Formula & Space group & System & Theory & Remark & Total-energy difference E − E(ordered I-4) [meV per atom] \\
\hline
AgLiWO$_4$ & C2, #5 & C2-ordered & r2SCAN & - & 292.2 \\
Cd2SnSiAs4 & Fmm2 & - & r2SCAN0 & doubtful: it includes the strain energy of another functional's geometry & 64.27 \\
CuHg$_2$GaSe$_4$ & Fmm2, #42 & - & PBEsol & - & 12.44 \\
SnGe$_2$C$_4$Si & Ama2, #40 & - & PBEsol & - & 24.14 \\
Ag$_2$InAsS$_4$ & Fmm2, #42 & - & r2SCAN & doubtful: the cells may differ in a second way, such as a distortion that only some of them made, so their differences needn't come from the stated change & -20.94 \\
MgAg2SnTe4 & Aem2 & - & PBEsol & - & 4.665 \\
CuAgAl$_2$Te$_4$ & P1, #1 & - & LDA & - & 50.41 \\
Ag$_4$Cl$_2$IBr & Fmm2, #42 & - & r2SCAN & - & 1.447 \\
BaLaFeRuO6 & P-421m & - & mBEEF & doubtful: it includes the strain energy of another functional's geometry & 23.66 \\
BiGa$_2$AlN$_4$ & Aem2, #39 & - & LDA & doubtful: it includes the strain energy of another functional's geometry & 2.795 \\
Zn$_2$SnGeAs$_4$ & Aem2, #39 & - & HSE06 & doubtful: it includes the strain energy of another functional's geometry & 30.48 \\
Ag2CuPS4 & Fmm2 & - & LDA & doubtful: it includes the strain energy of another functional's geometry & 35.84 \\
Ag$_{2}$BeGeSe$_{4}$ & Aem2, no. 39 & - & PBEsol & - & 68.66 \\
MgCdGe2As4 & C2 & C2 order & LDA & doubtful: it includes the strain energy of another functional's geometry & 1.027 \\
AgCuHgSnSe$_4$ & Aem2, #39 & - & HSE06 & doubtful: it includes the strain energy of another functional's geometry & 65.92 \\
Cu$_2$SnSiP$_4$ & Aem2, #39 & - & LDA & doubtful: it includes the strain energy of another functional's geometry & 20.12 \\
GeLi$_{2}$S$_{4}$Zn & Aem2, no. 39 & - & BEEF-vdW & doubtful: it includes the strain energy of another functional's geometry & 7.700 \\
HgZnSn$_2$Sb$_4$ & Ama2, #40 & - & PBEsol & - & 20.08 \\
CdHgZn2S4 & Fmm2 & - & PET-OMAD-S (machine-learned potential) & - & 9.963 \\
Cd2SnGeP4 & Aem2 & - & SG4 & - & 27.15 \\
Li2InBS4 & Aem2 & - & PBEsol & - & 31.42 \\
AgCuZnSnSe4 & P1 & - & PBEsol & - & -3.065 \\
Hg$_2$SnSiAs$_4$ & Aem2, #39 & - & r2SCAN & doubtful: it includes the strain energy of another functional's geometry & 49.24 \\
BeHgGe$_2$P$_4$ & Ama2, #40 & - & B3LYP & doubtful: it includes the strain energy of another functional's geometry & 28.36 \\